Calculated properties

LiV3O8 [P21/m] was studied in HSE06, where its electronic dielectric constant equals 4.66, its RI equals 2.16, its birefringence Δn equals 0.458, its R (below E$_g$) equals 0.134 and its high-frequency polarizability α$_∞$ equals 17.7 Å³ per formula unit.
Within HSE06, Sc2MoO6 [P42/mnm] is found to have an electronic dielectric constant of 5.01, a RI of 2.24, a birefringence Δn of 0.088, a R (below E$_g$) of 0.146 and a high-frequency polarizability α$_∞$ of 14.4 Å³ per formula unit.
YMgInS$_4$ [Imma] was studied in HSE06, where its electronic dielectric constant equals 5.47, its RI equals 2.34, its birefringence Δn equals 0.049, its R (below E$_g$) equals 0.161 and its high-frequency polarizability α$_∞$ equals 23.4 Å³ per formula unit.
Sr$_3$Ga$_3$Ge$_2$TaO$_{14}$ [P321] was studied in HSE06, where its electronic dielectric constant equals 3.23, its RI equals 1.80, its birefringence Δn equals 0.056, its R (below E$_g$) equals 0.081 and its high-frequency polarizability α$_∞$ equals 31.8 Å³ per formula unit.